{"formula": "amorphous SiO2 with a surface OH density of 4.1 nm⁻²", "case": "band of the torsion of CH3 bonded to N (mixed with the skeletal bend at Si bonded to two C, N and O; skeletal bend at Si bonded to four O; 2 modes per cell) at the reacting site after the step O-H* + SiMe3(NMe2) → O-SiMe2(NMe2)* + CH4, 1.5 nm² cell", "xc": "r2SCAN+rVV10", "remark": "such values missed their lab check in r2SCAN+rVV10; one small patch, and a learned potential made the glass; noisy force constants; the product may have lower forms; less sure, as it couples to atoms that were held", "position of the band's lowest-lying mode in the harmonic approximation [cm⁻¹]": 301, "harmonic frequency ω of the band's highest-frequency mode [cm⁻¹]": 332}
{"formula": "Si(100)-(2×1), with one H on each dimer atom", "case": "band of the bend of SiH bonded to three Si (8 modes per cell) at the reacting site after the step Si-H* + MoCl5 → Si-MoCl4* + HCl, 1.2 nm² cell", "xc": "r2SCAN+rVV10", "remark": "the product may have lower forms", "position of the band's lowest-lying mode in the harmonic approximation [cm⁻¹]": 595, "harmonic frequency ω of the band's highest-frequency mode [cm⁻¹]": 651}
{"formula": "(110)-oriented germanium with hydrogen surface termination outside the reaction site", "case": "band of the antisymmetric C-H stretch of CH3 bonded to Si (2 modes per cell) at the reacting site after the step SiH3CH3(g) → SiH2CH3* + H* (at two bonded surface atoms (bare Ge and bare Ge)), 1.4 nm² cell", "xc": "r2SCAN+rVV10", "remark": "the product may have lower forms", "position of the band's lowest-lying mode in the harmonic approximation [cm⁻¹]": 3101, "harmonic frequency ω of the band's highest-frequency mode [cm⁻¹]": 3105}
{"formula": "hydroxylated α-Al2O3(0001) slab bearing 15.3 bridging OH per square nanometer of surface", "case": "band of the antisymmetric C-H stretch of CH3 bonded to Si (6 modes per cell) at the reacting site after the step O-H* + SiMe3(NMe2) → O-SiMe3* + HNMe2, 1.4 nm² cell", "xc": "r2SCAN+rVV10", "remark": "such values missed their lab check in r2SCAN+rVV10; the product may have lower forms", "position of the band's lowest-lying mode in the harmonic approximation [cm⁻¹]": 3071, "harmonic frequency ω of the band's highest-frequency mode [cm⁻¹]": 3122, "harmonic IR band position for out-of-plane polarization [cm⁻¹]": 3083, "harmonic frequency ω as probed by a surface-parallel IR field [cm⁻¹]": 3089}